Calculations on the reaction O-H* + GaMe3 → O-GaMe2* + CH4 (GaMe3 = trimethylgallium) at a full inhibitor layer of butanethiol (bound by BuSH + OH* → C4H9S* + H2O; 3.3 per nm²), less one molecule per cell, on amorphous HfO2 with 6.7 OH per nm² (1.19 nm² cell, gas at 10 Pa) with transition-state theory on r2SCAN+rVV10 (remark: not checked against measurements; one patch of a glass that a learned potential made; with estimated vibrations) yield a log10(net TOF / s⁻¹) at 150 °C, without competing reactions of -0.4, a log10(net TOF / s⁻¹) at 250 °C, without competing reactions of -0.7 and a log10(net TOF / s⁻¹) at 350 °C, without competing reactions of -0.9.
With transition-state theory on optB88-vdW//r2SCAN+rVV10, we obtain for the reaction O-H* + MoO2Cl2 → O-MoO2Cl* + HCl at a full inhibitor layer of phenol (bound by phenol + OH* → C6H5O* + H2O; 4.1 per nm²), less one molecule per cell, on amorphous SiO2 surface bearing 4.1 OH groups per nm² (1.45 nm² surface unit cell, gas-phase pressure of 10 Pa) (remark: not checked against measurements; one patch of a glass that a learned potential made; the slab has a lower form; with estimated vibrations) a log10(net TOF / s⁻¹) at 250 °C, without competing reactions of -9.2, a log10(net TOF / s⁻¹) at 400 °C, without competing reactions of -7.3 and a log10(net TOF / s⁻¹) at 550 °C, without competing reactions of -6.1.
Calculations on bis(acetylacetonato)dioxomolybdenum adsorbed on bare TiN(100) slab (1.78 nm² surface unit cell, gas-phase pressure of 10 Pa) with transition-state theory on r2SCAN+rVV10 (remark: not checked against measurements; crowded by its periodic images; the adsorbed molecule has a nearly broken bond) yield a log10(θ) at adsorption-desorption equilibrium for the intact molecule, 250 °C, reactions ignored of 0.0.
With r2SCAN+rVV10, we obtain for the reaction SiH(NMe2)3 → Si(NMe2)3* + H* (SiH(NMe2)3 = tris(dimethylamino)silane) at a full inhibitor layer of butanethiol (bound by BuSH → C4H9S* + ½ H2; 6.1 per nm²) on clean W(110) surface (1.48 nm² supercell) (remark: not checked against measurements; from a constrained structure, not a true saddle; the inhibitors move aside, over an unknown barrier) an E_TS relative to the separated reactants of 7.18 eV and an activation energy from the adsorbed state of 7.63 eV.
With optB88-vdW//r2SCAN+rVV10, we obtain for the reaction O-[C3H9Si]* + Hf(NMe2)4 → O-Hf(NMe2)3* + [C3H9Si]NMe2 (Hf(NMe2)4 = tetrakis(dimethylamido)hafnium) at a full inhibitor layer of (dimethylamino)trimethylsilane (bound by SiMe3(NMe2) → SiC3H9* + C2H6N*; 1.1 per nm²) on O-precovered Ru(0001) (θ = 0.25 ML, hcp hollows, 2×2 structure) (1.76 nm² supercell) (remark: not checked against measurements; a higher saddle may lie on the way; an unconfirmed saddle) an E_TS relative to the separated reactants of -0.19 eV and an activation energy from the adsorbed state of 0.98 eV.